Within PBE+D3(BJ), InSb3Te6 (space group Cm) is found to have a ΔH_f of -0.15 eV/atom.

SbGaSe2Te (space group Cm) was studied in PBE+D3(BJ), where its ΔH_f equals -0.25 eV/atom.

Sr₂Pt₃O₈ (space group R3̄m) was studied in WC, where its ΔH_f equals -1.50 eV/atom.

Within PET-MAD-S 1.6 (machine-learned potential), Sb₂GaAl₂As₅ (space group Cm) is found to have a ΔH_f of -0.16 eV/atom.

A two-dimensional structure of Al₂TeSe (space group R3m) (1 layer) was studied in PET-OMat-S+D3(BJ) (machine-learned potential), where its ΔH_f equals -0.38 eV/atom.

Within PBE+D3(BJ), Si₂SeS₃ (space group Cm) is found to have a ΔH_f of -0.65 eV/atom.

Within DFT-LDA, TaMoS4 (space group C2/m) (remark: doubtful: it includes the strain energy of another functional's geometry) is found to have a ΔH_f of -1.25 eV/atom.

strontiofluorite (strontium fluoride) was studied in GGA-PBE, where its ΔH_f equals -3.92 eV/atom. Experiment gives it a formation enthalpy of -1214.6 kJ/mol (298 K).

In₂GaSe₂S (space group Cm) was studied in PBE+D3 (remark: doubtful: it includes the strain energy of another functional's geometry), where its ΔH_f equals -0.58 eV/atom.

Within PET-MAD-S 1.6+D3(BJ) (machine-learned potential), Mo4S5Se3 (space group Pm) is found to have a ΔH_f of -0.94 eV/atom.

ScTaB₂ (space group Pmn2₁) was studied in GGA-PBE (remark: doubtful: it includes the strain energy of another functional's geometry), where its ΔH_f equals -0.63 eV/atom.

Sn₂GeSiO₈ (space group C2) was studied in MACE-MPA-0 (machine-learned potential), where its ΔH_f equals -1.93 eV/atom.

Within GGA-PBEsol, PtNiGeSi (space group P2₁) (remark: doubtful: it includes the strain energy of another functional's geometry) is found to have a ΔH_f of -0.37 eV/atom.

Within r²SCAN+D3(BJ)-ATM, TaNbSe₈ (space group P422) (remark: doubtful: it includes the strain energy of another functional's geometry) is found to have a ΔH_f of -0.59 eV/atom.

Within PW91, theta-aluminum oxide is found to have a ΔH_f of -3.03 eV/atom. Experiment gives Al2O3 (corundum, R-3c) a formation enthalpy of -1675.7 kJ/mol (single crystal, 298.15 K, combustion calorimetry).

Within PBE+D3, a sheet of In3GaTeSe3 (space group Cm) (1 layer) (remark: doubtful: it includes the strain energy of another functional's geometry) is found to have a ΔH_f of -0.43 eV/atom.

Within GGA-PBEsol, HfTa₂Ge₂Si₄ (space group C222) is found to have a ΔH_f of -0.52 eV/atom.

Within r²SCAN+rVV10, a two-dimensional structure of Sn₂BiNbO₆ (space group R3) (1 layer) is found to have a ΔH_f of -1.81 eV/atom.

Within DFT-LDA, thallium hexachlorostannate (Tl₂SnCl₆) (space group Fm3̄m) is found to have a ΔH_f of -1.40 eV/atom.

A sheet of GeBiSbTe4 (space group R3m) (1 layer) was studied in r²SCAN+rVV10 (remark: doubtful: it includes the strain energy of another functional's geometry), where its ΔH_f equals -0.09 eV/atom.

VSnSe4 (space group C2/m) was studied in DFT-LDA (remark: doubtful: it includes the strain energy of another functional's geometry), where its ΔH_f equals -0.43 eV/atom.

CdTiO3 (space group R32) was studied in MACE-MPA-0 (machine-learned potential), where its ΔH_f equals -2.34 eV/atom. Experimentally, CdTiO3 (phase not stated) has a formation enthalpy of -1231 kJ/mol (298 K).

SnGeSi8 (space group P1) was studied in r2SCAN meta-GGA (remark: doubtful: it includes the strain energy of another functional's geometry), where its ΔH_f equals 0.05 eV/atom.

dicopper antimonide (Cu₂Sb) (space group P4/nmm) was studied in PET-OMat-S (machine-learned potential), where its ΔH_f equals 0.01 eV/atom. In the lab, it shows a formation enthalpy of -12.6 kJ/mol (298 K).

Within r²SCAN+D3(BJ), CsCl-type LiAg (space group Pm-3m) (remark: doubtful: it includes the strain energy of another functional's geometry) is found to have a ΔH_f of -0.17 eV/atom.

Within rev-vdW-DF2, PbGeCTe (space group P3m1) is found to have a ΔH_f of 0.34 eV/atom.

Within GGA-PBE, HfTiNbVO₈ (space group Cm) is found to have a ΔH_f of -2.89 eV/atom.

Ti₂NbCo₉ (space group Cmmm) was studied in r2SCAN meta-GGA, where its ΔH_f equals -0.07 eV/atom.

Within GGA-PBEsol, Cd₄Hg₂S₃Se₃ (space group P3m1) (remark: doubtful: it includes the strain energy of another functional's geometry) is found to have a ΔH_f of -0.47 eV/atom.

TaGeSi (space group P3₂12) was studied in PET-OMAD-S (machine-learned potential), where its ΔH_f equals -0.43 eV/atom.

WC-type niobium nitride (space group P6̄m2) was studied in GGA-PBE, where its ΔH_f equals -1.18 eV/atom. As measured, NbN (phase not stated) has a formation enthalpy of -59 kcal/mol, or -1.28 eV/atom (298 K).

Nb₂W₂SSe₇ (space group Pm) was studied in PET-OMat-S (machine-learned potential) (remark: doubtful: it includes the strain energy of another functional's geometry), where its ΔH_f equals -0.69 eV/atom.